crystal & symmetry & functional & result \\
\hline
tetragonal GdFe2Si2 & I4/mmm, no. 139 & r2SCAN & states at the Fermi level per eV per atom of its element (Gd 5d) 0.32; states at the Fermi level per eV per atom of its element (Gd 4f) 0.011; states at the Fermi level per eV per atom of its element (Fe 3d) 0.31; states at the Fermi level per eV per atom of its element (Si 3p) 0.13 \\
monoclinic EuAl3(BO3)4 & C2, no. 5 & HSE06 & calculated least direct gap 2.98 eV \\
BaAg2SeS & I4cm & r2SCAN+rVV10 & energy above hull 79 meV/atom; cohesive energy 3.85 eV/atom; density 5.73 g/cm³ \\
tetragonal YCoRh2C & P4/mmm, no. 123 & r2SCAN & volume 13.6 Å³ per atom \\
monoclinic C8H10CdK2N2 & C2/c, no. 15 & r2SCAN+rVV10 & nearest neighbours (N–H) 1.02 Å; nearest neighbours (C–H) 1.07 Å; nearest neighbours (C–C) 1.22 Å; nearest neighbours (Cd–C) 2.22 Å; nearest neighbours (K–C) 2.95 Å; nearest neighbours (K–N) 2.95 Å \\
triclinic Cr3Ti3Nb2O16 & P1, no. 1 & r2SCAN+U shifted to the HSE06 gap & calculated onset above band gap 0.02 eV; onset of direct absorption at 10 per μm 4.32 eV; direct absorption at 589 nm 8.1 per μm; efficiency of an ideal solar cell 0.5 μm thick by direct absorption 21.8 % \\
tetragonal RbLiMnI4 & I-4, no. 82 & r2SCAN+U+rVV10 & field gradient Vzz (I) 21.1 ×10²¹ V/m²; field gradient's asymmetry (I) 0.06; quadrupole coupling size (I) 351 MHz; highest NQR line (I) 105 MHz \\
tetragonal YRh2In & P4/mmm, no. 123 & r2SCAN & resistivity times mean free path along worst axis 51.5 ×10⁻¹⁶ Ω m² \\
La6SbS4 & Cmcm & r2SCAN+rVV10 & field gradient Vzz (Sb) -10.0 ×10²¹ V/m²; field gradient's asymmetry (Sb) 0.33; quadrupole coupling size (Sb) 132 MHz; highest NQR line (Sb) 38.7 MHz \\
LaCo6Sn4 & P-6m2 & r2SCAN & volume 17.6 Å³ per atom \\
orthorhombic RbCuCl3 & Pbcn, no. 60 & r2SCAN+rVV10 & energy above hull 16 meV/atom; cohesive energy 3.22 eV/atom; density 3.44 g/cm³ \\
tetragonal RbOsF8 & P4/nmm, no. 129 & r2SCAN & net magnetic moment 0.00 μB per atom \\
monoclinic Pd8Sn2Bi & C2/m, no. 12 & r2SCAN & electrons per atom (filled shells, Pd 4d) 9.4; band centre from the Fermi level (filled shells, Pd 4d) -2.81 eV; electrons per atom (filled shells, Sn 5s) 1.3; band centre from the Fermi level (filled shells, Sn 5s) -8.16 eV; electrons per atom (filled shells, Sn 5p) 2.5; band centre from the Fermi level (filled shells, Sn 5p) -3.99 eV \\
orthorhombic ordered In0.5Ga0.5 & Pmmm, no. 47 & r2SCAN & plasma frequency 10.85 eV; rms Fermi velocity 15.9 ×10⁵ m/s; resistivity times mean free path 6.93 ×10⁻¹⁶ Ω m²; lowest plasma frequency 10.75 eV; highest plasma frequency 10.89 eV; resistivity times mean free path along best axis 6.82 ×10⁻¹⁶ Ω m² \\
Y3Mg3PtGa2 & P-62m & r2SCAN & shear modulus 44.0 GPa; Young's modulus 110 GPa; Poisson ratio 0.24; density 5.62 g/cm³; hydrostatic bulk modulus 71.5 GPa; universal anisotropy index 0.52 \\
K2LiVO4 & Cmc21 & r2SCAN & electron mass (along c) 5.7 m_e; electron mass (along a) 15 m_e; electron mass (along b) 36 m_e \\
tetragonal MgZr2Pt9 & P4/mmm, no. 123 & r2SCAN & mean Bader basin volume (Mg) 5.0 Å³; mean Bader basin volume (Zr) 11.3 Å³; mean Bader basin volume (Pt) 18.1 Å³ \\
trigonal CdAs2O6 & P-31m, no. 162 & r2SCAN & gap slope with pressure 45.1 meV/GPa; calculated gap slope with log volume -6.32 eV; calculated least direct gap slope with log volume -8.09 eV; hydrostatic bulk modulus 140 GPa \\
InNbF6 & R-3m & r2SCAN & elastic constant (C11) 37.6 GPa; elastic constant (C12) 20.3 GPa; elastic constant (C13) 10.2 GPa; elastic constant (C33) 26.3 GPa; elastic constant (C44) 3.2 GPa; elastic constant (C14) -0.3 GPa \\
TaSbO4 & Pc & r2SCAN & electron mass (at 14° from [10−1]) 0.99 m_e; electron mass (at 11° from [101]) 1.1 m_e; electron mass (along b) 2.6 m_e \\
Ag3Zn2 & Fdd2 & r2SCAN & electrons per atom (filled shells, Ag 4d) 9.9; band centre from the Fermi level (filled shells, Ag 4d) -5.13 eV; electrons per atom (filled shells, Zn 3d) 10; band centre from the Fermi level (filled shells, Zn 3d) -7.65 eV \\
CaAg9Sn2 & R-3m & r2SCAN & absorption of a small sphere in water (400 to 700 nm) 22 μm²/μm³; absorption of a small sphere in water (700 to 1350 nm) 2.6 μm²/μm³ \\
AcAmB12 & P4/mmm & r2SCAN & electrons per atom (filled shells, Ac 6d) 1.6; band centre from the Fermi level (filled shells, Ac 6d) -5.52 eV; electrons per atom (filled shells, Ac 5f) 0.5; band centre from the Fermi level (filled shells, Ac 5f) -4.56 eV; electrons per atom (filled shells, Am 6d) 1.4; band centre from the Fermi level (filled shells, Am 6d) -5.54 eV \\
orthorhombic Mg5HfIr6 & Cmmm, no. 65 & r2SCAN & unscreened plasma energy of free electrons 6.76 eV; least unscreened plasma energy over polarisations 6.52 eV; lowest plasmon 19.00 eV; plasmonic quality −ε1/ε2 at 633 nm 0.12; sunlight absorbed by an opaque piece 34 %; daylight through a 10 nm film 30 % \\